{"formula": "PdAuCu2Sn4", "sg": "Pmm2", "case": "(2+2) SL", "xc": "PBEsol", "V/N [A^3/atom]": 19.8}
{"formula": "molybdenum diselenide (MoSe2)", "case": "isolated sheet, bilayer, 180° twist, Se on top of Se", "xc": "HSE06@PBE", "computed minimum direct band gap [eV]": 2.128}
{"formula": "Cd2MnNiO4", "sg": "P3m1", "case": "(1+1) SL", "xc": "MACE-MPA-0 (machine-learned potential)", "remark": "not the ground state", "bulk modulus [GPa]": 92}
{"formula": "molybdenum ditelluride (MoTe2)", "case": "isolated sheet", "xc": "rev-vdW-DF2", "ΔH_f [eV atom⁻¹]": -0.14}
{"formula": "InAlGaN3", "sg": "Pmm2", "case": "1 + 1 superlattice", "xc": "PBE", "V/N [A^3/atom]": 12.6}
{"formula": "Al3Ga3P2As2Sb2", "sg": "Pm", "case": "1 + 1 superlattice", "xc": "PBEsol", "average distance from Al to its 4 nearest neighbors [Å]": 2.496, "average distance from Ga to its 4 nearest neighbors [Å]": 2.492}
{"formula": "InAl2PAs2", "sg": "Imm2", "xc": "PET-OMAD-S (machine-learned potential)", "ΔH_f [eV atom⁻¹]": -0.38}
{"formula": "MoS2", "case": "sheet, two layers, parallel, S over S", "xc": "HSE06", "IP [eV]": 6.16}
{"formula": "Co2NiPtSi4", "sg": "Pmm2", "case": "(2+2) SL", "xc": "PBEsol", "average distance from Pt to its 6 nearest neighbors [Å]": 2.451}
{"formula": "Li2F", "sg": "P-3m1", "xc": "PBEsol", "V/N [A^3/atom]": 11.8}
{"formula": "AgAu", "sg": "P4/mmm", "case": "(1+1) SL", "xc": "RPBE+D3", "D(E) averaged from about 0.4 eV below to about 0.4 eV above E_F [states/eV per atom]": 0.256}
{"formula": "Hf2Zr2CN3", "sg": "C2/m", "case": "(2+2) SL", "xc": "PET-OMat-S (machine-learned potential)", "V/N [A^3/atom]": 12.1}
{"formula": "SrCaN", "sg": "P2/m", "case": "(1+1) SL", "xc": "r2SCAN", "V/N [A^3/atom]": 27.0}
{"formula": "arsenic sulfoiodide (AsSI)", "sg": "Pnma", "xc": "r2SCAN+D3(BJ)", "ΔH_f [eV atom⁻¹]": -0.33}
{"formula": "In2GaAlAs4", "sg": "Pmm2", "xc": "SevenNet-0 (machine-learned potential)", "V/N [A^3/atom]": 26.6}
{"formula": "ZnTiCSe", "sg": "Pmm2", "xc": "LDA", "ΔH_f [eV atom⁻¹]": -0.13}
{"formula": "boron phosphide (BP)", "case": "isolated sheet, bilayer, one layer rotated by 180°, B at the hollow site", "xc": "r2SCAN+rVV10", "length of lattice vector a [Å]": 3.198, "mean NN distance [Å]": 1.846, "thickness between the outermost atoms [Å]": 3.959, "center-to-center interlayer distance [Å]": 3.959}
{"formula": "AsSbSe2Te", "case": "isolated sheet", "xc": "PBE+D3", "remark": "doubtful", "CBM depth below vacuum [eV]": 4.43}
{"formula": "FeBr2", "case": "sheet", "xc": "SevenNet-0 (machine-learned potential)", "remark": "doubtful: it includes the strain energy of another functional's geometry", "ΔH_f [eV atom⁻¹]": -0.56}
{"formula": "cadmium bromide (CdBr2)", "case": "isolated sheet, bilayer, parallel stacking, Br over Cd", "xc": "rev-vdW-DF2", "computed minimum direct band gap [eV]": 2.920}
{"formula": "SnPtS2SeTe", "sg": "Pm", "case": "(1+1) SL", "xc": "PBEsol", "average distance from Pt to its 6 nearest neighbors [Å]": 2.521, "average distance from Sn to its 6 nearest neighbors [Å]": 2.684}
{"formula": "ordered ZrSn0.5Si0.5O4", "sg": "I-4m2", "xc": "PBE", "V/N [A^3/atom]": 12.4}
{"formula": "ordered Ga0.75Al0.25P0.5Sb0.25As0.25", "sg": "Cm", "case": "(1+1) SL", "xc": "PW91", "computed energy gap [eV]": 0.53}
{"formula": "LiAgTa2O6", "sg": "R-3", "case": "2 + 2 superlattice", "xc": "PBEsol", "harmonic mean of the directional hole effective masses [mₑ]": 1.548}